First-principles data

PBEsol gives neutral F in an interstitial position (F$_\text{i}$) in β-MnO$_{2}$ (24-atom cell) a density of states within about 0.4 eV of the Fermi level of 0.318 states/eV per atom, a net spin moment of the cell of 0.010 μB and a largest spin moment on one atom of 2.199 μB.
LDA predicts that AgCu3O2 (space group Cmce) has a volume of 13.3 Å³ per atom.
PBEsol predicts that Al3GaTe2Se2 (space group C2) has a density of 4.827 g/cm³, a mean distance to the nearest neighbour of 2.635 Å, a lattice constant a of 10.01 Å, a lattice constant b of 7.859 Å, a lattice constant c of 6.249 Å and a β of the conventional cell of 127.9 °.
r2SCAN gives Sb substituting for Si (next to 4 Si) in Si3C (space group P-4m2) (3.33% Sb) a lattice constant a of 3.450 Å, a lattice constant c of 5.012 Å, a mean distance from the doped site to its 4 nearest neighbours of 2.466 Å and a change in volume per atom of 1.565 %.
PBEsol predicts that a (100) slab of ordered W$_{0.4}$Mo$_{0.6}$ (space group C2/m) (10.5 Å film) has a calculated band gap of 0.00 eV.
PBEsol gives the (11-20) surface of Mg2CdZnO4 (space group R-3m) (6.1 Å film) an ionization energy of 4.88 eV.
Experimentally, ZnSnSb2 (I-42d) has a band gap of 0.4 eV (chalcopyrite). HSE03 predicts that chalcopyrite-type ZnSnSb$_{2}$ has a calculated band gap of 0.35 eV.
MACE-MPA-0 (machine-learned potential) gives W2Mo (space group I4/mmm) a volume of 15.9 Å³ per atom.
PBEsol gives Ti$_{4}$C$_{3}$N (space group R$\bar{3}$m) a density of states within about 0.2 eV of the Fermi level of 0.206 states/eV per atom.
HSE06 predicts that a 2D sheet of AlIn$_{2}$GaSe$_{4}$ (remark: doubtful) has an ionization energy of 6.50 eV.
MACE-MPA-0 (machine-learned potential) predicts that Y2ScAlO6 (space group R3) has a formation energy of -3.47 eV per atom.
r2SCAN predicts that a (010) slab of Ta$_{3}$CN$_{2}$ (space group Imm2) (13.5 Å film) has a calculated band gap of 0.00 eV.